Calculated properties

## MgGa in Pm-3m
r2SCAN results
density of states within about 0.2 eV of the Fermi energy: 0.319 states/eV per atom
mean Fermi speed: 15.02 10⁵ m/s
Drude ħω_p (rms average over x, y and z): 10.44 eV
ρ_0λ averaged over transport directions: 7.193 10⁻¹⁶ Ω m²

## Sn2HfSiO6 in R3
rVV10 results
volume per atom: 15.7 Å³/atom

## CuGePSe in R3m
OFR2 results
calculated band gap: 0.00 eV

## ordered Mg0.25Cd0.75O in I4/mmm
PBEsol+D3(BJ) results
remark: doubtful: it includes the strain energy of another functional's geometry
formation energy: -1.47 eV per atom

## AuInTeSe in P1
PBEsol results
formation energy: -0.19 eV per atom

## Na2RhO2F in P-3m1
PBEsol results
Hill-averaged shear modulus G_H: 58.41 GPa
Hill-averaged Young's modulus: 146.6 GPa
C11: 216.7 GPa
C12: 66.50 GPa
C13: 54.58 GPa

## lanthanum platinum nitride LaPtN in P4_2/mmc
WC results
calculated band gap: 0.00 eV

## TiAs2O6H2 in P-3
rVV10 results
minimum optical phonon frequency ω_min at the Γ point (imaginary modes negative): 100.7 1/cm

## potassium thallium lead chloride KTlPb2Cl6 in R3
PBEsol results
C13: 19.19 GPa
C33: 21.04 GPa
C44: 8.27 GPa
Poisson's ratio ν_H in the Hill approximation: 0.384
polycrystalline longitudinal elastic wave velocity v_l: 2.587 km/s
polycrystalline transverse sound velocity: 1.123 km/s

## ZnSc2Hf intermetallic in P4/mmm, cell parameters taken from MgSc2Hf
HSE06 results
calculated band gap: 0.00 eV

## AgAlSiO4 in I-4
SCAN results
calculated E_g (direct): 3.045 eV

## copper aluminum oxide CuAlO2 in I-42d
PBEsol results
density of states within about 0.2 eV of the Fermi energy: 0.521 states/eV per atom